Computed values

According to r²SCAN, interstitial H in CaAl6 (Cmmm) has a binding energy of one added H atom of -0.21 eV, a volume that one added H atom takes up of -0.1 Å³ and a change of the cell's net moment with one H atom added of 0.00 μB.